DFT (PBE) run on InAlGa2As4 (Cm) finished: calculated band gap = 0.2 eV
HSE06 hybrid DFT run on HfPtSeSTe2, sheet (remark: doubtful: the step to a band edge, which was taken from another method's bands, may not hold here) finished: calculated band gap = 0.0 eV
HSE06@PBE run on Al2SeS (R3m) finished: calculated band gap = 2.0 eV
DFT (PBEsol) run on CdGa2Te4 (I-4), fixed CdIn2Te4 cell finished: calculated band gap = 0.7 eV